DFT results

Formula	System	Theory	Remark	Phononic thermal conductivity at room temperature with 1 × 10²¹ defects per cubic centimetre [W/mK]
3C-SiC	Sn_C center, neutral charge state	PBEsol (partly with r2SCAN force constants) + T-matrix and Boltzmann transport	the same calculation in r2SCAN missed its lab check; may not be converged in the phonon mesh; rough, as it's largely extrapolated to long waves	51.2